DFT results

| compound | case | method | bond length Ru-O [Å] | shortest bond length Ru-Ru [Å] | longest bond length Ru-Ru [Å] | bond length Ru-O (to the adsorbate) [Å] |
|---|---|---|---|---|---|---|
| (2×2)-O/Ru(0001) (0.25 ML, hcp hollow) | surface Ru atom (bonded to O and 9 Ru, and to O of the adsorbate; 1.1 Å below the adsorbate-free surface's top heavy atom) beside intact adsorbed (3-aminopropyl)triethoxysilane, at a coverage of 0.57/nm² | r²SCAN+rVV10 | 2.03 | 2.54 | 2.91 | 2.51 |